Computed values

hybrid DFT (HSE06) run on zincblende Si₀.₅Ge₀.₅, Hᵢ–C_Si pair, an ordered alloy, charge 0, spin 1/2, about C3v symmetry, nucleus: H with 1 C at 1.11 Å, part of the defect, 2.16 Å from the atom with the most spin finished: principal ¹H hyperfine value (smallest in size) = 11.4 MHz, principal ¹H hyperfine value (middle in size) = -40.6 MHz, principal ¹H hyperfine value (largest in size) = -40.6 MHz
hybrid DFT (HSE06) run on 4H-silicon carbide (P6₃mc), Hᵢ–Mg_Si pair, 4H polytype, charge +1, spin 1, on the quasi-cubic site of Si, about Cs symmetry, nucleus: H with 1 C at 1.09 Å, part of the defect, 4.47 Å from the atom with the most spin finished: principal ¹H hyperfine value (smallest in size) = -1.23 MHz, principal ¹H hyperfine value (middle in size) = -3.30 MHz, principal ¹H hyperfine value (largest in size) = -3.50 MHz
hybrid DFT (HSE06) run on low quartz (silica), Hᵢ–Hᵢ pair, charge -1, spin 1/2, about C2 symmetry, nucleus: H with 1 H at 1.39 Å and 1 Si at 1.63 Å, part of the defect and with the most spin, mean of 2 alike (remark: this charge is never the stable one) finished: principal ¹H hyperfine value (smallest in size) = 657 MHz, principal ¹H hyperfine value (middle in size) = 658 MHz, principal ¹H hyperfine value (largest in size) = 678 MHz
hybrid DFT (HSE06) run on wurtzite GaN (P63mc), interstitial H next to interstitial N, charge +1, spin 1/2, about C1 symmetry, nucleus: H with 1 N at 1.03 Å, part of the defect, 1.92 Å from the atom with the most spin finished: principal ¹H hyperfine value (smallest in size) = 3.11 MHz, principal ¹H hyperfine value (middle in size) = -18.6 MHz, principal ¹H hyperfine value (largest in size) = -26.7 MHz
hybrid DFT (HSE06) run on magnesium oxide, Hᵢ–Hᵢ pair, charge +1, spin 1/2, about D2h symmetry, nucleus: H with 1 O at 1.11 Å, 1 H at 1.27 Å and 2 Mg at 1.91 Å, part of the defect, 1.11 Å from the atom with the most spin, mean of 2 alike (remark: this charge is never the stable one) finished: principal ¹H hyperfine value (smallest in size) = 80.0 MHz, principal ¹H hyperfine value (middle in size) = 86.0 MHz, principal ¹H hyperfine value (largest in size) = 213 MHz